Computed values

At the r2SCAN + T-matrix and Boltzmann transport level, a magnesium substitutional in C (space group Fd-3m) (defect conc. 1E20/cm3, q = +1, 3 unpaired e⁻, excl. free-carrier scattering) (remark: this method missed its lab check on dopants that give free carriers; leaves out scattering by the defect's spin or reorientation) shows a 200 K lattice thermal conductivity of 1030 W m-1 K-1, a 400 K lattice thermal conductivity of 525 W m-1 K-1 and a 600 K lattice thermal conductivity of 438 W m-1 K-1.
At the transition-state theory on r2SCAN+rVV10 level, the reaction Si-O + HF → Si-F + H-O of one molecule with one Si-O bond in amorphous SiOCN (hydrogen content 11 at.%, cell composition Si40O40N18C10H14) (for one 1.63 Å Si–O bond chosen for its low-energy transition state, attacked Si coordinated by 4 O, leaving O by 2 Si, Si–O–Si angle 144°) (remark: not checked against measurements; the glass is a bond-switching model; no tunnelling or back reaction) shows a decadic logarithm of the kinetic prefactor in s⁻¹ with the zero-point vibrational term at 25 °C of 13.1, a base-10 logarithm of the unimolecular rate constant in s⁻¹ for reaction of the pre-reactive complex at 400 °C of 6.4, a log10 of the number of reactions per bond per second at 400 °C when equilibrated with the gas at 1 bar of 4.1, a decadic logarithm of the kinetic prefactor in s⁻¹ with the zero-point vibrational term at 400 °C of 12.3, a base-10 logarithm of the unimolecular rate constant in s⁻¹ for reaction of the pre-reactive complex at 900 °C of 8.7 and a log10 of the number of reactions per bond per second at 900 °C when equilibrated with the gas at 1 bar of 4.7.
According to r2SCAN+rVV10, EtOH adsorbed on Si(111), with one H on each top Si atom (coverage 0.87 per nm², intact) has a deformation energy of the substrate of 0.01 eV, a distortion energy of the adsorbate, E_dist,ads of 0.00 eV, an interaction energy between the deformed adsorbate and the deformed surface of -0.23 eV and a non-local van der Waals contribution to the adsorption energy of -0.15 eV.
At the rev-vdW-DF2 level, the reaction H2* + Cl* → HCl* + H* on Rh(111) precovered with 4.0 Cl per nm² (surface cell area 1.01 nm²) (remark: this method missed its lab check on clean surfaces' barriers; a stray imaginary mode, so a lower structure may lie near; DFT didn't follow the whole path; the clean surface's value is doubtful; it binds differently on the clean surface; the top lies below the separated reactants or products) shows a transition-state destabilisation relative to the clean surface, both energies referenced to the gas (positive = less stable) of -0.54 eV.
According to r²SCAN, a defect pair of an aluminum substitutional on gallium and an oxygen vacancy in InGaZnO4 (space group P2/m) (Ga and Zn ordered in rows, charge 0, on the O site with 2 Ga at 1.88 to 2.15 Å and 2 Zn at 1.97 Å, atom: O with 1 Al at 1.76 Å, 2 Zn at 2.00 to 2.01 Å and 1 Ga at 2.23 Å, 1.8 Å from the defect) (remark: the vacancy's electrons may be shared out unevenly) has a ground-state partial charge on oxygen from Bader analysis of -1.46 e and a change in O Bader charge relative to the perfect crystal of -0.16 e.
At the HSE level, an Al atom (bonded to 6 O at 1.81 to 2.14 Å; 1.9 Å into the amorphous Al2O3 from the interface at the Si face (0001) of 4H-SiC) in a stack of Al2O3-covered 4H-SiC(0001) (remark: one small model of the interface) shows an IAO-derived net atomic charge q(Al) in the ground state of 1.27 e.
According to rev-vdW-DF2, pseudomorphic Mo on bare TaC(100) (remark: the same calculation in r2SCAN+rVV10 missed its lab check on wetting) has a per-atom energy of deposited monolayer 1 relative to the unstrained bulk metal (negative if the film wets the substrate) of 1.30 eV, an incremental formation energy per atom of layer 2 vs. unstrained bulk metal of -0.42 eV, an incremental formation energy per atom of layer 3 vs. unstrained bulk metal of 0.22 eV, a Δγ for the first monolayer, bulk-metal reference of 2.10 J/m2 and an E_b per atom at 1 ML vs. free atoms (positive = bound) of 5.46 eV.
According to r²SCAN, a defect pair of a nitrogen substitutional on oxygen and a nitrogen substitutional on oxygen in hexagonal La2O3 (space group P-3m1) (ground-state structure at each charge state q) (remark: the supercell may bias an open shell's anisotropy; not checked against measurements) has a dΔE_f/dε for (001) in-plane biaxial strain (positive in tension), q = +2, ε_F = 0 at the VBM of -51 meV/%, a strain derivative of the defect formation energy for uniaxial stress along [100] (tensile strain positive), charge state +2, E_F at the VBM, minimum over defect orientations of -27 meV/% and a max ∂E_form/∂ε for [100] uniaxial stress, tension positive, maximum taken over orientations, charge state q = +2, ε_F = VBM of 0 meV/%.
According to rev-vdW-DF2, the reaction Ti(CH3CH(CH3)O)* → Ti* + CH3CH(CH3)O* on Al-terminated γ-TiAl(110) (remark: this method missed its lab check) has an E_TS − E_IS, with the adsorbed reactant as initial state of 1.06 eV.
At the GGA-PBEsol level, Ru_3 on O-terminated TiN(111), O filling every site of the next N layer (lowest-energy isomer identified, without surface reaction) (remark: the same calculation in r2SCAN+rVV10 missed its lab check; its magnetic state differs between methods; an idealized termination) shows a per-atom dissociation energy of the supported cluster into isolated adatoms of 0.17 eV, an excess energy per atom relative to the bulk metal of 3.88 eV and an average energy per atom needed to remove all atoms of the cluster from the surface to vacuum as free atoms of 3.88 eV.
According to HSE06 on r2SCAN+rVV10 geometries, monoclinic (P21/c) Hf0.5Zr0.5O2 (clamped to the polar phase's (111) plane at +1% biaxial strain, in its own lowest orientation, one quasi-random Hf16Zr16O64 cell) (remark: not checked against measurements) has a relative energy with respect to the ferroelectric Pca2_1 film of 29.6 meV per formula unit.
According to r2SCAN ΔSCF on r2SCAN+rVV10 geometries, an F atom (bonded to 3 Ru of the surface; one of 2 alike) of reacted F2 (split into 2 × F (on Ru)) on bare (0001)-oriented ruthenium surface (θ = 0.99 nm⁻²) (remark: its lab check passed, but had no case like this; other products may be lower) has a F 1s core-electron binding energy (CEBE) from E_F on a scale anchored to one measured line of 683.15 eV.
At the HSE level, a manganese substitutional on silicon in 4H-SiC (polytype: 4H, defect charge: -2, total spin: 5/2, Si site: hexagonal, approx. defect point group: C3v) shows a total spin-up minus spin-down population of the C atoms of 0.32 electrons, a total spin-up minus spin-down population of the Mn atoms of 4.36 electrons and a total spin-up minus spin-down population of the Si atoms of 0.32 electrons.
At the B3LYP-D4/C-PCM level, the aqueous cleavage of the Sn-O bond of Sn(OH)3-OZn(OH)(H2O)2 (a cluster model of an oxide of In, Ga, Zn or Sn, such as IGZO or ITO) by HCl (microsolvated by 3 additional H2O, c(preassociated etchant) = 1 mol/L, entering ligand first adds to the metal center) (remark: this method missed its lab check; the metal has fewer neighbors than in many solids, so may react far more easily than its film; the metal may hold too few waters; ωB97M-V's barriers on metals are below measured ones; forms with a further bridge, which can be much lower, were left out) shows a rise in G at 25 °C evaluated between the same two points as the ωB97M-V barrier of 60.1 kJ/mol.
According to r2SCAN with half a core hole, an O atom (neighbours Ga at 1.86 Å (which has 4 O), Zn at 1.95 Å (4 O), Zn at 2.00 Å (3 O), Zn at 2.24 Å (4 O); 2.69 Å from the defect) at an O vacancy (charge 0; the missing O was bonded to 4 Zn; nearest metals Zn at 1.6 Å, Zn at 1.7 Å, Zn at 1.8 Å, Zn at 1.9 Å and Zn at 2.7 Å) in amorphous In-Ga-Zn-O (In:Ga:Zn = 1:3:6) (remark: such values missed their lab check; a learned potential made the glass) has an O K-edge onset energy relative to that of the same atom in the defect-free cell of -0.64 eV and a centre-of-gravity shift of the O K-edge absorption spectrum with respect to the same atom in the defect-free cell of -0.11 eV.
According to PBEsol on HSE06 geometries, C on Si's site next to interstitial H in beta-Si3N4 (space group P63/m) (charge 0, spin 1/2, about Cs symmetry, nucleus: N with 1 C at 1.47 Å and 2 Si at 1.77 to 1.80 Å, 1.47 Å from the atom with the most spin, mean of 2 alike) (remark: this charge is never the stable one; the sign means little, as η is near 1) has a ¹⁴N NQCC of -3.30 MHz.